compound	case	theory	remark	result
SiO2/4H-SiC(1-100) stack	C atom (bonded to 4 Si at 1.82 to 2.00 Å; 2.0 Å from the defect's centre; 0.3 Å into the 4H-SiC from the interface) at a Si dangling bond (backed by three C) (charge -1; at the interface) in a stack	PBEsol ΔSCF on HSE06 geometries	atoms' shifts narrowly missed their lab check; one small model of the interface	ΔEB(C 1s) relative to the same atom in the defect-free system -0.92 eV; initial-state term of ΔEB(C 1s) relative to the same atom in the defect-free model -0.78 eV; final-state term of ΔEB(C 1s) relative to the same atom in the defect-free model -0.14 eV
TiN(100) (clean surface)	C atom (in C2H5; bonded to 2 H and C, and to Ti of the surface) of the adsorbed product of the step ZnEt2 → ZnEt* + Et*, coverage 0.86 per nm²	RPBE ΔSCF on r2SCAN+rVV10 geometries	not checked against measurements; the product may have lower forms	C 1s core-level shift vs. C bonded to 3 H and C in gaseous DEZ (adsorbate-free surface work function added) -4.48 eV
clean Cu(100) surface	C atom (in CO; bonded to O, and to 4 Cu of the surface) of the adsorbed product of the step CoCp(CO)2 → Co(C5H5)(CO)* + CO*, coverage 0.99 per nm²	PBEsol ΔSCF on r2SCAN+rVV10 geometries	not checked against measurements; the product may have lower forms	C 1s CLS (ref. C bonded to O and Co in gaseous Co(C5H5)(CO)2, work function of the adsorbate-free surface added) -2.51 eV
pristine monoclinic HfO2(-111)	C atom (in CH3Cl2Si; bonded to 3 H and Si) of reacted SiMeCl3 (split into CH3Cl2Si (on Hf and O) and Cl (on Hf)), coverage 0.76 per nm²	PBEsol ΔSCF on r2SCAN+rVV10 geometries	not checked against measurements; other products may be lower	core-level C 1s binding-energy shift (relative to C bonded to 3 H and Si in gaseous SiMeCl3) -0.76 eV
α-cristobalite SiO2(101) with 4.9 OCH3 per nm²	C atom (in C6H6N; bonded to 2 C and N) of reacted aniline (split into C7H9N (with CH3 from the slab, with no bond to the surface) and H (on O)), coverage 0.61 per nm²	PBEsol ΔSCF on r2SCAN+rVV10 geometries	not checked against measurements; other products may be lower	C 1s XPS chemical shift with respect to aniline in the gas phase (C bonded to N and 2 C) -1.05 eV
bare W(110)	C atom (bonded to H and 2 C, and to 2 W of the surface) of intact adsorbed benzaldehyde, coverage 0.88 per nm²	RPBE ΔSCF on r2SCAN+rVV10 geometries	not checked against measurements	core-level C 1s binding-energy shift (relative to C bonded to H and 2 C in gaseous benzaldehyde, 1.39 and 1.39 Å from its heavy neighbours, after adding the adsorbate-free surface's work function) -1.32 eV
clean Ir(111) surface	C atom (bonded to 3 C, and to Ir of the surface) of intact adsorbed (1,3-cyclohexadiene)(methylcyclopentadienyl)iridium, coverage 0.98 per nm²	PBEsol ΔSCF on r2SCAN+rVV10 geometries	not checked against measurements; partly dissociated, with a bond stretched by over 18%	core-level C 1s binding-energy shift (relative to C bonded to 3 C and Ir in gaseous Ir(MeCp)(chd), after adding the adsorbate-free surface's work function) -0.67 eV
OH-terminated m-ZrO2(001) (7.5 bridging OH nm⁻²)	C atom (in C3H9Si; bonded to 3 H and Si; one of 3 alike) of the adsorbed product of the step O-H* + SiMe3(NMe2) → O-SiMe3* + HNMe2, coverage 0.93 per nm²	r2SCAN ΔSCF on r2SCAN+rVV10 geometries	not checked against measurements; the product may have lower forms	ΔBE(C 1s) vs. C bonded to 3 H and 1 Si in Me3SiNMe2(g) -0.75 eV; initial-state contribution to the C 1s core-level shift relative to C bonded to 3 H and Si in gas-phase SiMe3(NMe2) 0.26 eV; final-state contribution to the C 1s core-level shift relative to C bonded to 3 H and Si in gas-phase SiMe3(NMe2) -1.01 eV
GaN(10-10) with 1 ML of NH2 on Ga and 1 ML of H on N (1 ML = one per top-layer atom of that element)	C atom (in C5H7O2, which has no bond to the surface; bonded to O and 2 C; one of 2 alike) of reacted acetylacetone (enol) (split into C5H7O2 (with no bond to the surface) and H (on N)), coverage 1.01 per nm²	r2SCAN ΔSCF on r2SCAN+rVV10 geometries	not checked against measurements; other products may be lower	core-level C 1s binding-energy shift relative to C bonded to O and 2 C in gaseous Hacac, C-O 1.25 Å, C-C 1.43 to 1.50 Å -2.07 eV; initial-state part of the C 1s shift (relative to C bonded to O and 2 C in gaseous Hacac, C-O 1.25 Å, C-C 1.43 to 1.50 Å) -0.75 eV; final-state (screening) part of the C 1s shift (relative to C bonded to O and 2 C in gaseous Hacac, C-O 1.25 Å, C-C 1.43 to 1.50 Å) -1.32 eV
hydroxylated α-Al2O3(0001) slab carrying 15.3 bridging OH groups per square nanometer of surface	C atom (in a molecule with no bond to the surface; bonded to 3 H and N; one of 2 alike) of intact adsorbed SiMe3(NMe2), coverage 0.73 per nm²	HSE06 ΔSCF on r2SCAN+rVV10 geometries	not checked against measurements	ΔBE(C 1s) vs. C bonded to 3 H and 1 N in Me3SiNMe2(g) -0.74 eV
clean cubic TaN(100) in a distorted geometry	C atom (in C12H30N4W; bonded to 3 H and C; one of 6 alike) of reacted W(NtBu)2(NMe2)2 (split into C10H24N3W (on N and Ta) and C2H6N (on Ta)), coverage 0.65 per nm²	r2SCAN ΔSCF on r2SCAN+rVV10 geometries	not checked against measurements; the thin slab distorts; the surface is metastable, as it has a lower form; the slab is probably too thin, so it may be 0.4 eV off; other products may be lower; the hole is probably overscreened in this small cell	core-level C 1s binding-energy shift (relative to C bonded to 3 H and C in gaseous W(NtBu)2(NMe2)2, after adding the adsorbate-free surface's work function) -1.08 eV; final-state (screening) part of the C 1s shift (relative to C bonded to 3 H and C in gaseous W(NtBu)2(NMe2)2, after adding the adsorbate-free surface's work function) -1.72 eV
bare Al(111)	C atom (in C4H10Ga; bonded to 2 H, C and Ga; one of 2 alike) of reacted GaEt3 (split into C4H10Ga (on Al) and C2H5 (on Al)), coverage 0.91 per nm²	PBEsol ΔSCF on r2SCAN+rVV10 geometries	not checked against measurements; other products may be lower	core-level C 1s binding-energy shift (relative to C bonded to 2 H, C and Ga in gaseous GaEt3, after adding the adsorbate-free surface's work function) -1.82 eV
bare Mo(110)	C atom (bonded to H, O and 2 C; one of 4 alike) of intact adsorbed Hf(OiPr)4, coverage 0.65 per nm²	RPBE ΔSCF on r2SCAN+rVV10 geometries	not checked against measurements	core-level C 1s binding-energy shift (relative to C bonded to H, O and 2 C in gaseous Hf(OiPr)4, after adding the adsorbate-free surface's work function) -0.88 eV
Si(100)-(2×1):Br with Br–Si–Si–Br dimers	C atom (in CH3; bonded to 3 H, and to Si of the surface) of reacted AlMe3 (split into C2H6AlBr (with Br from the slab, with no bond to the surface) and CH3 (on Si)), coverage 0.85 per nm²	PBEsol ΔSCF on r2SCAN+rVV10 geometries	not checked against measurements; other products may be lower	ΔEB(C 1s) relative to gaseous Me3Al (reference C bound to 3 H and Al) -0.56 eV
clean Pd(111) surface	C atom (bonded to 3 H and N; one of 6 alike) of intact adsorbed HfCp(NMe2)3, coverage 0.95 per nm²	r2SCAN ΔSCF on r2SCAN+rVV10 geometries	not checked against measurements	chemical shift ΔEb of the C 1s core level, vacuum-referenced by adding the adsorbate-free surface's work function, relative to C bound to 3 H and N in an isolated HfCp(NMe2)3 molecule -0.12 eV; initial-state part of the C 1s shift (relative to C bonded to 3 H and N in gaseous HfCp(NMe2)3, after adding the adsorbate-free surface's work function) 2.19 eV; final-state (screening) part of the C 1s shift (relative to C bonded to 3 H and N in gaseous HfCp(NMe2)3, after adding the adsorbate-free surface's work function) -2.31 eV
clean β-Si3N4(10-10) surface	C atom (in C6H17HfN3; bonded to 3 H and N; 4.6 Å above the adsorbate-free surface's top heavy atom; one of 3 alike) of reacted Hf(NMe2)4 (split into C6H17HfN3 (on N and Si), H (on N) and C2H6N (on Si)), coverage 0.76 per nm²	HSE06 ΔSCF on r2SCAN+rVV10 geometries	not checked against measurements; other products may be lower	C 1s core-level shift (CLS) vs. C bonded to 3 H and N in gas-phase TDMAH, averaged over 8 such atoms 1.50 eV